beta-gallium oxide (#12), Al_Ga-Mg_Ga pair, charge -1, on the Ga site with 6 O at 1.94 to 2.08 Å, atom: O with 1 Ga at 1.81 Å, 1 Al at 1.83 Å and 1 Mg at 2.03 Å, 1.8 Å from the defect | PBEsol ΔSCF on r2SCAN geometries (remark: such values missed their lab check) | O 1s core-level shift relative to the same site in the perfect crystal: -0.91 eV | ΔEB(O 1s) relative to the perfect-crystal O site average: -1.13 eV
IGZO (#10), Mg_Zn-v_In pair, with its cations ordered, on the In site with 6 O neighbours at a mean 2.19 Å, net spin 1 μB at charge 0 and 2 μB at charge -1, in a metastable form at charge 0 | DFT-HSE06 (remark: the same atoms are lower as another defect; may be a broken-symmetry spin state; the pair isn't bound at some charges; depends on the cell's size) | mass-weighted lattice relaxation ΔQ between the 0 and -1 charge states: 2.37 amu^½ Å | largest atom displacement on changing charge state, 0/-1: 0.17 Å
nickel disilicide (#225), Si vacancy diffusion, self-diffusion | RPBE on r2SCAN geometries (remark: not checked against measurements; an upper bound; activation energies built on it missed their lab check) | Em (3D): 1.20 eV
Mo3Si (Pm-3n), interstitial Cl, another low site, Cl next to 1 Si and 3 Mo, 1.39 Å from the nearest ideal Si site | DFT-r2SCAN (remark: rough, from a coarse k-mesh) | trace of the relaxation volume tensor: 21.1 Å3
aluminum nitride, Si_Al-v_N pair, net spin 0 μB at charge -2 and 1 μB at charge -3 | DD-r2SCAN (remark: one charge is never the lowest (negative U); one vibration describes it poorly; such values missed their lab check) | Huang–Rhys factor on the q = -2 potential energy surface, starting from the q = -3 structure: 23 | effective mode energy in charge state -2, one-dimensional -2/-3 configuration coordinate: 42 meV | Huang–Rhys factor on the q = -3 potential energy surface, starting from the q = -2 structure: 31 | effective mode energy in charge state -3, one-dimensional -2/-3 configuration coordinate: 36 meV | emission FWHM at 0 K for hole capture in charge state -3: 0.40 eV
gaseous Rh(EtCp), name: (ethylcyclopentadienyl)rhodium | binary-encounter-Bethe (BEB) theory on G0W0 levels//ωB97X-D3(BJ) (remark: not checked against measurements) | 8 eV total electron ionisation (EI) cross-section: 0.521 Å² | 10 eV total electron ionisation (EI) cross-section: 1.99 Å² | 12 eV total electron ionisation (EI) cross-section: 3.69 Å² | 15 eV total electron ionisation (EI) cross-section: 6.99 Å² | 20 eV total electron ionisation (EI) cross-section: 12.6 Å² | 30 eV total electron ionisation (EI) cross-section: 20.2 Å²
gallium phosphide, As_i, charge -1, no free-carrier scattering, 1e20 defects/cm³ | HSE06 (partly with r2SCAN force constants) + T-matrix and Boltzmann transport (remark: the same calculation in r2SCAN missed its lab check on dopants that give free carriers; the defect's scattering is probably a little low; from a small supercell, whose images affect the defect strongly) | LTC at 300 K with a 20 nm boundary MFP: 5.50 W/(m K) | LTC at 300 K with a 100 nm boundary MFP: 9.79 W/(m K) | LTC at 300 K with a 1000 nm boundary MFP: 14.4 W/(m K)
hydroxylated anatase TiO2 (001) facet with 4.7 singly coordinated OH groups per nm², Ti atom (in C8H19O3Ti; bonded to 3 O, and to 2 O of the surface) of the adsorbed product of the step O-Ti(OtBu)3* + H2O → O-Ti(OH)(OtBu)2* + tBuOH (earlier: Ti(OtBu)4 binds at O-H and loses OtBu as tBuOH), coverage 0.78 per nm² | PBEsol ΔSCF on r2SCAN+rVV10 geometries (remark: its lab check passed, but had no case like this; the real surface's full reconstruction is left out; its calibration, in a metal, may not carry over; the product may have lower forms; less sure for a transition metal in a compound) | binding energy Eb of the titanium 2p3/2 level with respect to the vacuum level of the surface without adsorbates (calibrated to one measured line): 462.53 eV
monoclinic zirconia, Ba_Zr, charge -1, spin 1/2, about C1 symmetry, nucleus: Zr with 7 O at 2.05 to 2.23 Å, 2.19 Å from the atom with the most spin | DD-PBE0 on HSE06 geometries (remark: this charge is never the stable one; the isotropic part lacks core polarization) | Zr-91 spin-dipolar hyperfine constant A_dip (A∥ = A_iso + 2A_dip): 0.28 MHz
bilayer of SnSSe (S-Sn-Se from the bottom) on SnSSe (Se-Sn-S from the bottom) in AcB CaB stacking, sites lettered from the bottom, anions in capitals | optB86b-vdW (remark: not checked against measurements; sensitive to the choice of valence shells) | interlayer gap Δz between the interfacial atomic planes: 2.869 Å
gas-phase adduct of Ga(C2H5)(CH3O)2 with CH3OH preceding protonolysis to Ga(CH3O)3 and C2H6, singlet | PBE0-D3(BJ)//ωB97X-D3(BJ) (remark: not checked against measurements) | enthalpy relative to the separated reactants at 298 K: -64.3 kJ mol⁻¹
Si dangling bond with three Si back-bonds in the near-interface region of Si(001) covered by HfO2, 0.6 Å into the Si from interface 1, the upper (001) face of Si against HfO2, total charge 0, reaction: Si-H + H2O → Si-OH + H2 | DFT-r2SCAN (remark: one path at one site in one model; not checked against measurements) | forward reaction barrier: 1.76 eV | reverse barrier: 1.59 eV | reaction energy, ΔE: 0.16 eV